DFT results

Ca1 O3 Ru1, (001)-oriented slab, thickness t ≈ 8 Å
functional: LDA
net magnetic moment μ: 0.21 μB per atom

K2 Pb1 Se1 Te1 [P2$_1$/m], (010)-oriented surface, 9.0-Å-thick slab
functional: r2SCAN
γ$_{surf}$: 0.16 J m⁻²

Pd2AuSn4 [R-3m]
functional: PET-OMat-S (machine-learned potential)
V/N: 22.6 Å³/atom

Ba6 Pd2 Zn1, (11-20)-oriented slab, ~8 Å thick, indexed on the ordered crystal's axes
functional: r2SCAN
E$_{vac}$ − E$_F$: 2.15 eV

Co5 Sn7 [I4mm], Ru atom occupying a Co lattice site (9-fold site), site fraction 1/15
functional: r2SCAN
ΔE$_{sub}$: -0.24 eV

Cl2 Cs2 F4 Rh1 [I4/mmm], (100)-oriented surface, 10.4-Å-thick slab
functional: r2SCAN
E$_{vac}$ − E$_{CBM}$: 6.28 eV

Sn7Ge6Si3 [Pm]
functional: r2SCAN
a-axis length: 5.951 Å
length of lattice vector b: 4.250 Å
cell parameter along the c axis: 17.21 Å

Zr3Ti3GaSb2 [P-62m]
functional: r2SCAN
formation enthalpy: -0.73 eV atom⁻¹

Cr1 Nb1 O6 Sr2 [C2/m], S atom occupying an O lattice site (5-fold site), site fraction 1/18
functional: r²SCAN+rVV10
remark: not the ground state
net spin magnetic moment per cell: 9 μ_B
largest atomic spin magnetic moment: 2.509 μ_B

Ag1 O3 Sb1 [C2/m], As atom occupying a Sb lattice site, site fraction 1/6
functional: LDA
remark: doubtful: it includes the strain energy of another functional's geometry
ΔE$_{sub}$: 0.13 eV

α-PbO2-type SnO$_2$ [Pbcn], Be atom occupying a Sn lattice site, site fraction 1/8
functional: r²SCAN+rVV10
ΔE$_{sub}$: 3.82 eV

Au2 Mg8 Pd1 [Immm], (001)-oriented surface, 18.7-Å-thick slab
functional: HSE06
remark: doubtful: it includes the strain energy of another functional's geometry
γ$_{surf}$: 0.95 J m⁻²

SrCuSn2, (001) film, about 9 Å thick
functional: PBEsol
a-axis length: 4.538 Å
length of lattice vector b: 19.26 Å
mean nearest-neighbour (NN) spacing: 2.797 Å
z$_{max}$ − z$_{min}$ of the atomic positions: 7.361 Å

tetragonal PbVO$_3$, N atom occupying an O lattice site (1-fold site), 8.33% N doping
functional: r2SCAN
a-axis length: 3.775 Å
cell parameter along the c axis: 4.719 Å
average distance from the dopant site to its nearest neighbor: 1.632 Å
change in cell volume per atom: -1.603 %

In2AlNP2 [P1], C substituting for N (next to 4 In), 1 in 4
functional: WC
remark: doubtful: it includes the strain energy of another functional's geometry
ΔE$_{sub}$: 2.53 eV

ordered MgGeSb$_{0.5}$As$_{1.5}$ [C2]
functional: HSE06
mean As–neighbor distance (4 nearest neighbors): 2.537 Å
mean Sb–neighbor distance (4 nearest neighbors): 2.704 Å

Al3 As1 Ga3 P5 [P2], neutral vacant P site (site 2 of 3), 24-atom cell, μ$_i$ = μ$_i$(pure element)
functional: PET-OMAD-S (machine-learned potential)
energy of formation: 3.30 eV

Mg7InSn2 [I4/mmm], neutral Mg-on-Sn antisite, 30-atom cell, from the pure elements
functional: HSE06
remark: doubtful: it includes the strain energy of another functional's geometry
energy of formation: 1.69 eV

NiAgCu3 [R3m], (11-20) surface, 3.9 Å film
functional: r2SCAN
E$_{vac}$ − E$_F$: 4.37 eV

C3 Cr1 Mo1 W1 [P3m1], (11-20)-oriented surface, 5.7-Å-thick slab
functional: PBEsol
density of states within about 0.2 eV of the Fermi energy: 0.610 states/eV per atom

Zn2ScAs2 [P-3m1]
functional: r2SCAN
density of states within about 0.4 eV of the Fermi energy: 0.416 states/eV per atom

Mg3Zn3Se4Te2 [P3m1], As substituting for Te (site 1 of 2), 1 in 6
functional: r²SCAN+D4
remark: doubtful: the moment doesn't fit the electron count, so bands are partly filled on this k-mesh
net spin magnetic moment per cell: 0.555 μ_B
largest atomic spin magnetic moment: 0.079 μ_B

Ir1 Pt1 Sn4 [P4/mmm], (101)-oriented surface, 14.8-Å-thick slab
functional: vdW-DF-cx
E$_{vac}$ − E$_F$: 4.38 eV

Al1 Li1 Pd1 Zr1 [F-43m], Be atom occupying a Li lattice site, site fraction 1/8
functional: r2SCAN
computed energy gap between occupied and unoccupied states: 0.000 eV